Calculated properties

Ag3 Cu3 Sn2 (P4mm), Al incorporated on the Sn sublattice (AlSn) (next to 4 Ag and 8 Cu), substituted fraction x = 1/8 by SevenNet-l3i5 (machine-learned potential) => energy of substitution -0.6 eV
F6 Fr1 Os1(11-20) (R-3), 4.0-Å-thick slab by r2SCAN+D3(BJ)-ATM => net magnetization 0.4 μB per atom
C1 W2 (P-31m), Mo incorporated on the W sublattice (MoW), substituted fraction x = 1/18 by DFT (r2SCAN) => electronic density of states near the Fermi level (within about 0.4 eV) 0.532 states/eV per atom
Cu1 Ge1 Sr1(11-20) (P63/mmc), 6.2-Å-thick slab by DFT (r2SCAN) => mean nearest-neighbour (NN) spacing 2.613 Å, geometric slab thickness excluding atomic radii 4.057 Å, min. internuclear distance 2.303 Å
ordered Ba0.5Sr0.25Ca0.25 (P4mm), neutral Ba antisite on the Ca site (BaCa), 32-atom host supercell by DFT (r2SCAN) => electronic density of states near the Fermi level (within about 0.4 eV) 1.336 states/eV per atom
BaMgAu2Ga (I-4m2), Ag substituting for Au, 1 in 10 by AM05 => electronic density of states near the Fermi level (within about 0.4 eV) 0.517 states/eV per atom
Ba2Ca2Sn2AsP3 (Cm) by MACE-MPA-0 (machine-learned potential) => atomic volume 29 Å^3/atom
Bi1 Hf2 Sb1 Ti2 (I4mm) by r2SCAN+SOC => electronic density of states near the Fermi level (within about 0.2 eV) 0.599 states/eV per atom